DFT results

PBEsol + Boltzmann transport with a constant mean free path predicts that Ag$_{5}$Pb$_{2}$O$_{6}$ in P$\bar{3}$1m, No. 162 (r2SCAN structure) (remark: the same calculation in r2SCAN missed its lab check) has a 1/(e·abs(mean R$_{H}$)) at 295 K of 0.698 ×10²² cm⁻³ and a μ$_{H}$/λ at 295 K (mean free path λ in nm) of 1.79 cm²/(V s).

r2SCAN gives a Zn atom (bonded to 5 O; 2.45 Å from the defect) at interstitial H (charge -1; as H on metal; nearest metals In at 1.7 Å, Zn at 2.4 Å, Zn at 2.4 Å, Zn at 2.5 Å and In at 2.8 Å) in amorphous indium gallium zinc oxide with an atomic ratio of In:Ga:Zn = 3:1:2 (remark: such values missed their lab check; a learned potential made the glass; usually not the lowest form at this charge) a QCC C_Q for Zn-67 of 27.2 MHz and a quadrupolar asymmetry of 0.73.

r2SCAN gives Zn on Si's site in 4H-SiC in P63mc (4H polytype, hexagonal (h) Si site, charge -2) a Zn off-centering distance d$_{off}$ of 0.01 angstrom.

rev-vdW-DF2 gives the CH$_{3}$NC(CH$_{3}$)NCO/Cu(111) adsorption system (remark: this method missed its lab check) a ΔE$_{ads}$ (negative for stable adsorption) of -1.22 eV and a formation energy ΔE$_{f}$ with respect to gaseous CH$_{4}$, NH$_{3}$, H$_{2}$O and H$_{2}$ of 5.34 eV.

RPBE predicts that a single Mo adatom on Co(0001) with 0.25 ML Pt substituted into the top layer (remark: functionals disagree on its spin; the added element's arrangement is assumed) has an energy change on exchange with a surface atom of -0.341 eV.

r2SCAN+rVV10 gives the etch step (*Si)2(*SiH)Si(OH) + H2O(g) + H2O(g) → (*Si)2Si(OH)2 + *SiH2 + H2O(g) (H2O breaking the Si-Si dimer bond, with a second H2O as the proton's relay) on Si(100)-(2×1):H with one H on each dimer atom (1.18 nm² cell) (remark: this method missed its lab check on barriers) an intrinsic activation energy (relative to the adsorbed reactant) of 1.27 eV, a relative energy of the transition state, with the separated reactants as zero of 0.36 eV and a reverse activation energy from the adsorbed products of 1.73 eV.

PBEsol on HSE06 geometries gives the F interstitial in bixbyite indium oxide in Ia$\bar{3}$, No. 206 (charge 0, spin 1/2, about C1 symmetry, nucleus: F with 2 In at 2.12 to 2.17 Å and 1 O at 2.26 Å, part of the defect, 2.26 Å from the atom with the most spin) (remark: in a test radical the isotropic part was over 25% off the all-electron value) an a$_{iso}$(¹⁹F) of 70.1 MHz and a ¹⁹F dipolar hyperfine coupling T (A∥ = A$_{iso}$ + 2T) of 197 MHz.

r2SCAN+rVV10//rev-vdW-DF2 predicts that C$_{2}$H$_{4}$* → 2 CH$_{2}$* on Ru(10$\bar{1}$5) (remark: not checked against measurements) has an energy change of the surface reaction, each species adsorbed on its own of 0.03 eV.

r2SCAN gives an O atom (bonded to 1 In, 1 Ga and 2 Zn; 3.37 Å from the defect) at interstitial H (charge -1; as a hydroxyl; nearest metals In at 2.5 Å, In at 2.6 Å, In at 2.8 Å, Zn at 2.8 Å and Ga at 3.0 Å) in amorphous indium gallium zinc oxide with an atomic ratio of In:Ga:Zn = 1:1:2 (remark: such values missed their lab check; a learned potential made the glass; metals trap two of the electrons, and in HSE06 such forms are almost never as stable as charge +1; includes a lasting rearrangement of the glass) an electric quadrupole coupling constant C_Q of the O-17 nucleus of 3.38 MHz and a quadrupolar asymmetry of 0.41.

B3LYP-D4/C-PCM gives the aqueous oxidation of the Si-Si bond of Si(OSiH3)2(SiH3)-SiH3 (a cluster model of silicon under its native oxide) by HO2⁻ (3 further explicit waters, etchant at 1 mol/L, multistep oxidation) (remark: this method missed its lab check; rough, as its top isn't a saddle) a ΔG at 25 °C from the lower to the upper of the two points defining the ωB97M-V barrier of 28.9 kJ mol⁻¹.

RPBE ΔSCF on r2SCAN+rVV10 geometries predicts that a C atom (in C2H5Zn; bonded to 2 H, C and Zn) of reacted ZnEt2 (split into C2H5Zn (on Co and Si) and C2H5 (on Si)) on Si-terminated bare CoSi$_{2}$(111) surface (outermost trilayer Si-Co-Si) (coverage 0.91 per nm²) (remark: not checked against measurements; other products may be lower) has a core-level C 1s binding-energy shift (relative to C bonded to 2 H, C and Zn in gaseous ZnEt2, after adding the adsorbate-free surface's work function) of -1.70 eV.

r2SCAN-D4/SMD//B3LYP-D4 predicts that aqueous Y-O scission with F⁻ as the etching species (YF$_{2}$(H$_{2}$O)-OY(OH)$_{2}$(H$_{2}$O) cluster for Y$_{2}$O$_{3}$) (3 further explicit waters, etchant at 1 mol/L, a path on which the metal first binds the new group) (remark: this method missed its lab check; includes the metal's uptake of water; the metal may hold too few waters; forms with a further bridge, which can be much lower, were left out) has a ΔG$_{RC}$ relative to isolated reactants (T = 25 °C) of -70.8 kJ mol⁻¹, a G$_{rel}$ of the 1st TS (forming Y–F bond, 25 °C, zero at separated reactants) of -48.6 kJ mol⁻¹, a G(first intermediate) − G(separated reactants) at 25 °C (intermediate with the bond intact and a new non-water group on the metal) of -87.0 kJ mol⁻¹, a G(TS2, 2 H transfers) − G(separated reactants) at 25 °C of -56.7 kJ mol⁻¹, a second-intermediate free energy referenced to the free reactants (bond not yet broken, entering group other than water bonded to the metal, 25 °C) of -52.2 kJ mol⁻¹ and a ΔG‡ for Y-O bond cleavage via TS3 measured from the separated reactants at 25 °C of -46.7 kJ mol⁻¹.